First-principles data

r2SCAN+D3(BJ) run on gray selenium (Se), +6.75% shear strain between [1-100] and [0001] (remark: doubtful: it relaxed to a cell whose proportions differ from the given one's by over 8%) finished: calculated band gap = 1.0 eV [experimental value: unstrained Se (P3121): band gap 1.89 eV (300 K)]
HSE06@PBE run on Sr₆SiGeO₂ (space group Imm2) finished: calculated smallest direct gap = 0.725 eV